Crystal  Symmetry  System  Method  Remark  Result  expt.
C4H5IN2O  P-1  at 2 GPa  r2SCAN+D3(BJ)  -  harmonic average of the effective mass of holes over crystal directions 2.430 m₀  -
La2S2Te  Immm  -  HSE06  -  volume per atom 36.0 Å³/atom  -
La4BiSbSe2  P2/m  -  PBEsol+SOC  -  mean density of states in a window of roughly ±0.2 eV centred on EF 0.469 states/eV per atom  -
AgCu  P21/m  -1.5% uniaxial strain along [001]  r²SCAN  -  lattice constant a 6.907 Å; lattice constant b 2.817 Å; unit-cell parameter c 6.829 Å; crystal density 9.876 g/cm^3; average nearest-neighbor distance ⟨dNN⟩ 2.576 Å; shortest Cu–X distance (X in the first shell) 2.505 Å  unstrained AgCu (amorphous): density = 9.75 g/cm³ (metallic glass)
Cs2NbVS4  P-6m2  -  GGA-PBEsol  -  C44 43.23 GPa; Poisson's ratio (Voigt–Reuss–Hill average) 0.237; vL (polycrystal) 5.058 km s⁻¹; isotropic aggregate VS 2.968 km s⁻¹; Debye temperature derived from elastic moduli 355.1 K  -
TiCrP8  C2  -  vdW-DF2  doubtful: it includes the strain energy of another functional's geometry  formation energy per atom -0.21 eV per atom  -
C4H4I2ZnN2  C2/c  -  rVV10  -  calculated energy gap 1.42 eV  -
VReSe4  Cm  at 4 GPa  HSE06+D3(BJ)  -  volume per atom 17.6 Å³/atom  -